Simulation summary

MgIn2GeN4 (I-42m)
functional: HSE06 with spin-orbit coupling where it matters, over all directions
mean electron effective mass: 0.18 m_e

cubic zinc(II) sulfide
functional: HSE06 with spin-orbit coupling where it matters, over all directions
mean electron effective mass: 0.21 m_e
experiment: electron mass = 0.3 m_e (zincblende, 298 K)

α-Ga₄GeO₈ (C2/m, monoclinic)
functional: HSE06 with spin-orbit coupling where it matters, over all directions
mean electron effective mass: 0.30 m_e

Mg₃Se₂S (Cmc2₁, orthorhombic)
functional: HSE06 with spin-orbit coupling where it matters, over all directions
mean electron effective mass: 0.23 m_e